Calculated properties

Calculations on a neutral Al<sub>Sb</sub> center (site 1 of 3) in InAl<sub>5</sub>As<sub>3</sub>Sb<sub>3</sub> (P3m1) (36-atom host supercell) with PBEsol (remark: doubtful: the moment doesn't fit the electron count, so bands are partly filled on this k-mesh) yield a net magnetic moment of the simulation cell (spin only) of 0.667 μB and a maximum local spin moment of 0.049 μB.

With r²SCAN, we obtain for a neutral Ge vacancy (site 1 of 6) in SnGe6 (R-3m) (42-atom cell, Ge-rich) a ΔE<sub>f</sub> of 1.37 eV.

Calculations on the (100) facet of Co<sub>2</sub>PtNi<sub>3</sub>Al<sub>6</sub> (P2/m) (12.2-Å-thick slab) with HSE06 yield a net magnetic moment μ of 0.23 Bohr magnetons per atom.

With PBEsol, we obtain for the (0001) surface of MnPt3Sb8 (R-3) (3.7 Å film) (remark: not the ground state) a ⟨d<sub>NN</sub>⟩ of 2.785 Å, a slab thickness between the outermost nuclei of 1.835 Å and a shortest nearest-neighbor distance of 2.781 Å.